Simulation summary

r2SCAN+rVV10 run on STe₂Y (space group Cmcm) finished: plasma frequency spread Δωp (max − min) = 8.14 eV
r2SCAN+rVV10 run on LaSTe₃ (space group P4/nmm) finished: plasma frequency spread Δωp (max − min) = 7.61 eV
PBEsol run on BiNd₂O₂ (space group I4/mmm) finished: plasma frequency spread Δωp (max − min) = 5.01 eV
r2SCAN+rVV10 run on FIr₄Li₅ (space group P6₃/mmc) finished: plasma frequency spread Δωp (max − min) = 8.08 eV